First-principles data

TiO(SO4) (Pnma) by G0W0 from r²SCAN → smallest direct energy gap from single-shot GW with r²SCAN orbitals and eigenvalues 5.87 eV, G₀W₀/r²SCAN gap difference E_g(direct) − E_g(fundamental) 0.04 eV
Na12Nb4O15(O2) (P1), (11-1) surface plane by r2SCAN → E_surf 0.5 J m⁻²
Hf3Nb2Si3 (P63/mcm), (10-12) surface by r2SCAN → work function φ 4.1 eV
BeCdSn2P4 (I-4) by HSE06 with spin-orbit coupling where it matters, at 300 K → density of states effective mass of holes calculated with the HSE06 hybrid functional 0.47 m_0